Calculations on an isolated Se⁰–Os⁰ atom pair (lowest electronic state found, relative to the separated-atom limit) with scalar-relativistic ωB97M-V (remark: not checked against measurements) yield an interaction energy (0.35 Å apart) of 8836.6 eV, an interaction energy (0.4 Å apart) of 6045.3 eV, an interaction energy (0.45 Å apart) of 4265.4 eV, an interaction energy (0.5 Å apart) of 3053.7 eV, an interaction energy (0.6 Å apart) of 1594.8 eV and an interaction energy (0.7 Å apart) of 889.3 eV.
Calculations on the reaction Mo(N(CH3)2)4(g) + 2 CH3CH(CH3)OH(g) → Mo(s) + 2 CH3C(CH3)O(g) + 4 HN(CH3)2(g) with r2SCAN+rVV10//rev-vdW-DF2 (remark: this method missed its lab check, putting depositions too far uphill) yield an electronic reaction energy of -0.07 eV, a reaction free energy with each gas at 1 bar (200 °C) of -2.57 eV, a reaction free energy with each gas at 1 bar (300 °C) of -3.06 eV and a reaction free energy with each gas at 1 bar (400 °C) of -3.55 eV.
With transition-state theory on r2SCAN+rVV10, we obtain for MoO2Cl2 adsorbed on a full inhibitor layer of acetylacetone (enol) (bound by Hacac → C5H7O2* + ½ H2; 2.4 per nm²), less one molecule per cell, on clean platinum (111) surface (1.67 nm² of surface per supercell) (remark: not checked against measurements; with estimated vibrations) a Arrhenius activation energy of molecular desorption (400 °C) of 1.86 eV, a log10 of the prefactor of molecular desorption in s⁻¹ (400 °C) of 17.4, a log10 of the rate constant of molecular desorption in s⁻¹ (250 °C) of -0.5, a log10 of the rate constant of molecular desorption in s⁻¹ (400 °C) of 3.5 and a log10 of the rate constant of molecular desorption in s⁻¹ (550 °C) of 6.0.
With rev-vdW-DF2, we obtain for an ordered monolayer of the phosphonic acid C2H7O3P (R-PO(OH)2 → RPO3H* + ½ H2, R = ethyl) on bare Cu(111) substrate (packing density 5.21 molecules/nm², 2 per supercell) (remark: not checked against measurements) a reaction energy per molecule (from the uncoated surface and the gas, negative if favourable) of -1.35 eV, a reaction energy per area (from the uncoated surface and the gas, negative if favourable) of -7.0 eV/nm² and a work function of the uncoated surface of 5.07 eV.
Calculations on rutile TiO₂ with 2 Al_Ti and 1 V_O per 16-f.u. cell (lowest arrangement found, (101) film strained 50% of the way to the lattice of RuO2, space group P1) with r2SCAN+rVV10 (remark: not checked against measurements; the rutile cell can't hold a distortion that may lower it; for one orientation of the dopants) yield a mean bond length of Al of 1.898 Å, a shortest bond of Al of 1.863 Å, an effective coordination number of Al of 6, a largest displacement of Al from its ideal site of 0.07 Å, a mean bond length of Ti of 1.933 Å and a shortest bond of Ti of 1.754 Å.
Calculations on an O atom (bonded to 1 In, 2 Ga and 1 Zn; 3.07 Å from the defect) at interstitial H (charge +1; as a hydroxyl; nearest metals Zn at 2.4 Å, Ga at 2.6 Å, Ga at 2.6 Å, In at 3.1 Å and Zn at 3.2 Å) in a-InGaZnO₄ at a low density of 5.53 g/cm³ with HSE06 on r2SCAN geometries (remark: such values missed their lab check; a learned potential made the glass) yield a quadrupole coupling C_Q of ¹⁷O of -3.06 MHz.
Calculations on host Al-O bond close to the interface of an amorphous Al₂O₃ film on amorphous In₃GaZn₂O₈ (2.8 Å into the amorphous Al2O3 from interface 2, total charge 0, reaction: Al-O + H2O → Al-OH + H-O) with HSE06 (remark: one path at one site in one model; the bonds that change differ from those named; may include a change elsewhere in the stack; not checked against measurements) yield a forward barrier of 0.47 eV, a reverse barrier of 0.19 eV and a reaction energy (final less initial state) of 0.27 eV.
With ωB97M-V//PBE0-D3(BJ), we obtain for the gas-phase reaction CF2CCHC(CF2)OH → CF2CCC(CF2)OH + H (remark: not checked against measurements) a reaction enthalpy at 298 K of 380.2 kJ/mol.
With r2SCAN-D4//ωB97X-D3(BJ), we obtain for the reaction Au(PF₃)(g) + e⁻ → Au⁻(g) + PF₃(g) (remark: not checked against measurements) a thermochemical threshold energy at 0 K of -1.11 eV.
With harmonic transition-state theory on rev-vdW-DF2, we obtain for the reaction Ru(dmbd)(CO)3* → Ru(CH3C(CH)C(CH2)CH3)(CO)3* + H* on Ru/Si-terminated CsCl-type RuSi(110) precovered with 1.2 dmbd per nm² (1.7 nm² cell, dmbd: 2,3-dimethylbutadiene) (remark: this method missed its lab check on clean surfaces' barriers; may be too fast, as any rise to the separated fragments isn't counted) a log10 of the forward rate constant in s⁻¹ (200 °C) of 2.4, a log10 of the forward rate constant in s⁻¹ (300 °C) of 4.2, a log10 of the forward rate constant in s⁻¹ (400 °C) of 5.5 and a log10 of the reaction probability per collision from the gas (300 °C, if the layer doesn't block it) of -7.3.
With r2SCAN ΔSCF on r2SCAN+rVV10 geometries, we obtain for a C atom (in C3H8HfN; bonded to 3 H and N) of the adsorbed product of the step O-H* + (O)2Hf(NEtMe)2* → (O)3Hf(NEtMe)* + HNEtMe (earlier: Hf(NEtMe)4 binds at O-H and loses NEtMe as HNEtMe, then the grafted group loses NEtMe as HNEtMe to another O-H) on amorphous SiO₂ surface at a coverage of 4.1 OH per nm² (at a coverage of 0.69/nm²) (remark: its lab check passed, but had no case like this; one small patch, and a learned potential made the glass; the surface is metastable, as it has a lower form; the product may have lower forms) a core-level C 1s binding energy (from the vacuum level of the adsorbate-free surface, calibrated to one measured line) of 291.32 eV.
With RPBE on rescaled PBEsol geometries, we obtain for a free-standing wire, 0.46 nm across and running along [110], of cobalt monoaluminide in Pm3̄m, #221 (wire stoichiometry Al₃Co₃, 6 atoms in the 1D unit cell) (remark: not checked against measurements; partly reconstructed from the ideal cut) an excess energy over the bulk crystal (0 K) of 1.458 eV/atom and an excess energy per nominal surface area (0 K) of 2.33 J/m².
Calculations on an isolated Be⁰–C⁰ atom pair (lowest electronic state identified) with scalar-relativistic r2SCAN yield a highest occupied orbital energy (0.05 Å apart) of -13.89 eV, a highest occupied orbital energy (0.07 Å apart) of -13.57 eV, a highest occupied orbital energy (0.1 Å apart) of -12.97 eV, a highest occupied orbital energy (0.125 Å apart) of -12.55 eV, a highest occupied orbital energy (0.15 Å apart) of -12.26 eV and a highest occupied orbital energy (0.2 Å apart) of -11.98 eV.
Calculations on an O atom (bonded to 4 Zn; 3.98 Å from the defect) at an O vacancy (charge +2; the missing O was bonded to 1 Ga and 3 Zn; nearest metals Zn at 2.3 Å, Zn at 2.4 Å, Ga at 2.7 Å, Zn at 2.7 Å and Zn at 3.2 Å) in amorphous oxide of Ga and Zn in the atomic ratio 1:5 with LAK on r2SCAN geometries (remark: such values missed their lab check; a learned potential made the glass; the sign means little, as η is near 1) yield a quadrupole coupling C_Q of ¹⁷O of 1.54 MHz.
Calculations on a peroxide defect formed by hole self-trapping (charge state +2) in amorphous In-Ga-Zn-O (In:Ga:Zn = 1:1:2) (on atoms at most a few Å from an O site at the VB maximum, starting bond distances to Ga/Zn/Zn = 1.84/1.91/1.97 Å, EC − EF = 0, ref. perfect film) with HISS (remark: a learned potential made the glass; not checked against measurements, and a related check on crystals missed; one site in one model) yield a formation energy (charge +2) of 4.41 eV.
Calculations on a complex of a carbon interstitial defect and a nitrogen interstitial defect in diamond cubic elemental silicon in Fd3̄m, #227 (charge 0, spin 1/2, about Cs symmetry, nucleus: Si with 4 Si at 2.32 to 2.36 Å, 3.36 Å from the atom with the most spin, mean of 2 alike) with HSE06 (remark: the isotropic part lacks core polarization) yield an isotropic ²⁹Si hyperfine coupling a of -52.3 MHz and an axial ²⁹Si hyperfine coupling b (A∥ = a + 2b) of -5.27 MHz.
Calculations on an O atom (bonded to 1 H at 0.96 Å and 2 Hf at 2.09 to 2.11 Å; bonded to the added H; 0.3 Å into the monoclinic HfO2 from the interface) at interstitial H (charge +1; 0.4 Å into the amorphous SiO2 from the interface) in a stack of monoclinic HfO₂(001) slab supported on non-crystalline SiO₂ with HSE06 ΔSCF (remark: atoms' shifts narrowly missed their lab check; one small model of the interface) yield a core-level O 1s binding-energy shift (relative to the same atom without the defect) of 2.89 eV.
With HSE06, we obtain for iron incorporated on the tin sublattice in rutile tin(IV) oxide in P4₂/mnm, #136 (charge -1, spin 5/2, about D2h symmetry) a net spin on all the Fe atoms of 4.34 electrons, a net spin on all the O atoms of 0.63 electrons and a net spin on all the Sn atoms of 0.03 electrons.
Calculations on Y-substituted wurtzite Al₀.₆₇Sc₀.₃₃N (8.33% cation-site substitution) (stress-free, Al₂₈Sc₁₆Y₄N₄₈ SQS supercell, one configuration) with r2SCAN+rVV10 (remark: not checked against measurements) yield a lattice constant a of 3.327 Å and a lattice constant c of 5.022 Å.
Calculations on H atom adsorbed on Rh(111) at a Si precoverage of 15.9 nm⁻² (slab area 1.57 × 10⁻¹⁴ cm² per cell) with rev-vdW-DF2 yield a net Bader charge on the adsorbate of -0.59 e, a work function change on adsorption of -0.06 eV and a highest harmonic wavenumber of the adsorbate of 2088 cm-1.
With scalar-relativistic Hartree-Fock, we obtain for an isolated pair of neutral Zr and Ru atoms (lowest electronic state found, relative to the separate atoms) (remark: not checked against measurements) an interaction energy (0.3 Å apart) of 10520.9 eV, an interaction energy (0.35 Å apart) of 7156.0 eV, an interaction energy (0.4 Å apart) of 5084.1 eV, an interaction energy (0.45 Å apart) of 3562.7 eV, an interaction energy (0.5 Å apart) of 2565.8 eV and an interaction energy (0.6 Å apart) of 1445.2 eV.
Calculations on the reaction MoO2Br2* + SiCl3* → MoO2Br* + SiBrCl3* on Si-terminated hexagonal MoSi2(10-11) with optB88-vdW//rev-vdW-DF2 (remark: this method puts whole depositions too far uphill) yield a reaction energy (each species adsorbed separately) of 0.37 eV.
Calculations on the band of the bend of NH bonded to three Al (the 2nd highest in wavenumber of 3 such; one mode per cell) at the reacting site after the step N-H* + HfCl4 → N-HfCl3* + HCl on AlN(101̄0) passivated with one NH₂ group on every outermost Al and one H atom on every outermost N (computational cell 0.9 nm² in area) with GGA-PBEsol (remark: not checked against measurements; the product may have lower forms) yield an infrared intensity (per cell, field normal to the surface) of 5.4 km/mol.
Calculations on single Ti adatom on a freestanding 1T-PtS₂ monolayer with r2SCAN+rVV10 + spin-orbit coupling (remark: the same atoms are lower as another defect; such values missed their lab check) yield a transition level above valence band (+2/0) of -0.10 eV, a transition level below conduction band (+2/0) of 2.12 eV and a transition level relative to the vacuum level (+2/0) of -6.70 eV.
Calculations on a cobalt interstitial defect in titanium(IV) carbide in Fm3̄m, #225 with r²SCAN (remark: not checked against measurements) yield a solution energy (against bulk Co) of 5.61 eV.
Calculations on a Zn atom (bonded to 4 O at 1.91 to 2.03 Å) in amorphous oxide of In and Zn in the atomic ratio 1:5 (sample 2, generated by quenching, no defect introduced) with HSE06 on r2SCAN geometries (remark: such values missed their lab check; a learned potential made the glass; the sign means little, as η is near 1) yield a quadrupole coupling C_Q of ⁶⁷Zn of 18.8 MHz.
With RPBE//rev-vdW-DF2, we obtain for cyclo[C(C(C)(CH₃))CCHC(CH₃)(O)CHCH](ads) + O(ads) → cyclo[C(C(C)(CH₂))CCHC(CH₃)(O)CHCH](ads) + OH(ads) on Ru(101̄1) (remark: not checked against measurements) a reaction energy (each species adsorbed separately) of 0.65 eV.
With PBE0-D3(BJ)//ωB97X-D3(BJ), we obtain for gaseous Me2O (name: dimethyl ether) a vertical ionization energy of 9.89 eV and an adiabatic ionization energy of 9.59 eV.
With scalar-relativistic r2SCAN, we obtain for an isolated Li⁰–Te⁰ atom pair (lowest-lying state found, classical elastic scattering, repulsive part of the interaction, Li initially at rest, vs. Te lab kinetic energy) (remark: not checked against measurements) a nuclear stopping cross section (at 1939 eV) of 430 eV Å², a nuclear stopping cross section (at 5816 eV) of 685 eV Å², a nuclear stopping cross section (at 19386 eV) of 951 eV Å² and a nuclear stopping cross section (at 58159 eV) of 1140 eV Å².
With B2GP-PLYP-D3(BJ)//ωB97X-D3(BJ), we obtain for the gas-phase ion-pair formation e⁻ + SnCl3(OtBu) → SnCl2(OtBu)⁺ + Cl⁻ + e⁻ (remark: not checked against measurements) a thermochemical threshold energy at 0 K of 8.00 eV.
Calculations on polar orthorhombic (Pca21) Hf0.5Zr0.5O2 with Ti on 6.25% of the cation sites (clamped to the polar phase's (111) plane at +3% biaxial strain, in its own lowest orientation, one quasi-random Hf15Zr15Ti2O64 cell) with HSE06 on r2SCAN+rVV10 geometries (remark: not checked against measurements) yield an energy relative to the polar Pca21 film of 0.0 meV per formula unit.
With LAK on r2SCAN geometries, we obtain for an In atom (bonded to 6 O; to 5 O without the defect; 2.65 Å from the defect) at interstitial H (charge +1; as a hydroxyl; nearest metals In at 2.5 Å, In at 2.6 Å, In at 2.7 Å, In at 2.9 Å and In at 3.0 Å) in amorphous In-Zn oxide (In:Zn = 5:1) (remark: such values missed their lab check, which had only other elements; a learned potential made the glass) a quadrupole coupling C_Q of ¹¹⁵In of 170 MHz.